DFT results

r2SCAN run on LuMgCd (P63/mmc, #194) finished: bulk modulus = 55 GPa
r²SCAN linear response, Monte Carlo run on PbRu2O6 (P-31m, #162) finished: Néel temperature by linear response = 425 K
PBE run on L12 Mn3Ir (Pm-3m, #221) finished: largest atomic moment = 2.67 μB, magnetisation = 0.34 T, size of the spin polarisation at Fermi level = 25 %, lead of parallel spins over the best other order = -194 meV per magnetic atom [lab value: ordered moment 2.6 μB (L12 (AuCu3 type), for Mn)]
r2SCAN run on GdRhH2 (P4/mmm, #123) finished: theoretical band gap = 0.00 eV
r2SCAN run on BeMnF4 (I41/a) finished: density = 3.97 g/cm³, energy above competing phases = 23 meV/atom, cohesive energy = 4.93 eV/atom
r²SCAN+U run on NaMn2ScO4 (Cmmm) finished: formation energy = -2.57 eV per atom
r²SCANh run on NaCl-type BaTe finished: formation energy = -2.19 eV per atom [lab value: formation enthalpy -64.4 kcal/mol (298 K)]
r²SCAN+rVV10 run on TlBi2O4I (P4/mmm, #123) finished: bulk modulus = 74 GPa
r²SCAN+U run on FeNbV2O8 (Cm, #8) finished: net magnetic moment = 0.00 μB per atom
r²SCAN+rVV10 fit to orders run on Mn2TiO6 (P1, #1), transition: Curie finished: Curie-Weiss temperature by the fit to orders = -103 K, magnon bandwidth by the fit to orders = 35 meV
PBE run on Pd3In (P63/mmc, #194) finished: density = 10.93 g/cm³, cohesive energy = 3.79 eV/atom, states at Fermi level = 0.63 per eV per atom
r2SCAN run on Ti2Co4HgSn (R-3m, #166) finished: formation energy = -0.19 eV per atom
r²SCAN+rVV10 run on Mn4SnTe2 (I4/mmm, #139) finished: net magnetic moment = 0.00 μB per atom
PBEsol run on NiBe3Al2 (P63/mmc, #194) finished: theoretical band gap = 0.00 eV
r2SCAN run on K3Pt4In2 (Imma, #74) finished: density = 9.57 g/cm³, energy above competing phases = 38 meV/atom, cohesive energy = 3.68 eV/atom, states at Fermi level = 0.30 per eV per atom
r2SCAN run on CaRu2As2 (I4/mmm, #139) finished: volume = 18.1 Å³ per atom